First-principles data

r2SCAN+U gives SrZnCo2F8 (No. 10) (remark: has imaginary modes) a minimum phonon frequency (negative if imaginary) of -32 cm-1, an upper limit of the phonon spectrum of 529 cm-1 and a zone-center wavenumber ν_LO of the highest longitudinal mode of 529 cm-1.

DFT-r2SCAN gives ordered BeTe0.75Se0.25 (No. 115) an effective LO phonon energy ħω_LO of 61 meV.